Task: estimate the r2SCAN+rVV10 result for RuFeSrO6 (P312) (remark: doubtful: it includes the strain energy of another functional's geometry).
Answer: formation energy per atom -1.73 eV/atom

Task: estimate the HSE06 result for AlCo2Sc (Pm-3m).
Answer: formation energy per atom -0.30 eV/atom

Q: What does PBEsol give for BiAsS3 (Pnma)?
A: The formation energy per atom is -0.27 eV/atom.

Q: What does vdW-DF3-opt2 give for a sheet of TiSnPtSe6 (P312) (1 layer) (remark: doubtful: it includes the strain energy of another functional's geometry)?
A: The formation energy per atom is -0.47 eV/atom.

Q: What does PET-OMat-S (machine-learned potential) give for NiCu3Ir4 (Fmm2)?
A: The formation energy per atom is 0.07 eV/atom.

Task: estimate the r2SCAN result for Pt4Ni2Fe (Immm) (remark: doubtful: it includes the strain energy of another functional's geometry).
Answer: formation energy per atom -0.19 eV/atom

Task: estimate the rMS-RPBEl result for Ni2NbSi2 (I4/mmm) (remark: doubtful: it includes the strain energy of another functional's geometry).
Answer: formation energy per atom -0.58 eV/atom

Task: estimate the HSE06 result for Ga2Co21B6 (Fm-3m) (remark: doubtful: it includes the strain energy of another functional's geometry).
Answer: formation energy per atom -0.07 eV/atom

Task: estimate the SevenNet-l3i5 (machine-learned potential) result for GaTaOBr3Cl (P1) (remark: doubtful: it includes the strain energy of another functional's geometry).
Answer: formation energy per atom -1.34 eV/atom

Task: estimate the r2SCAN-L result for AlHf2 (P63/mmc).
Answer: formation energy per atom -0.29 eV/atom

Q: What does r2SCAN give for IrCoLa (Imma)?
A: The formation energy per atom is -0.34 eV/atom.

Q: What does HSE06 give for CuNiYLa (F-43m) (remark: doubtful: it includes the strain energy of another functional's geometry)?
A: The formation energy per atom is -0.22 eV/atom.

Q: What does r2SCAN give for Cd3ZnSSeTe2 (Pm) (remark: doubtful: it includes the strain energy of another functional's geometry)?
A: The formation energy per atom is -0.64 eV/atom.

Q: What does BLYP give for Cs3H2F (Immm)?
A: The formation energy per atom is -1.25 eV/atom.

Task: estimate the r2SCAN result for Co3SiGe2 (P-3m1).
Answer: formation energy per atom -0.04 eV/atom

Task: estimate the HSE06 result for NiBe5MgO8 (Immm).
Answer: formation energy per atom -2.02 eV/atom

Q: What does WC give for SrMgAl3Si (P3m1) (remark: doubtful: it includes the strain energy of another functional's geometry)?
A: The formation energy per atom is -0.19 eV/atom.

Q: What does HSE06 give for Bi2SnAu2 (P21/m) (remark: doubtful: it includes the strain energy of another functional's geometry)?
A: The formation energy per atom is 0.02 eV/atom.

Task: estimate the PBEsol result for Zn2Au2PdNi3 (Fmmm).
Answer: formation energy per atom -0.15 eV/atom

Task: estimate the PET-OMAD-S+D3(BJ) (machine-learned potential) result for LuLiSTe (P3m1).
Answer: formation energy per atom -1.43 eV/atom

Q: What does r2SCAN give for LaAu (Pnma)?
A: The formation energy per atom is -0.90 eV/atom.

Task: estimate the PBEsol result for cobalt distannide (I4/mcm).
Answer: formation energy per atom -0.14 eV/atom

Q: What does MACE-MPA-0 (machine-learned potential) give for AlHf8 (I4/mmm)?
A: The formation energy per atom is -0.06 eV/atom.

Q: What does HSE06 give for ordered Mg0.5Zn0.5Se (Pna21)?
A: The formation energy per atom is -1.14 eV/atom.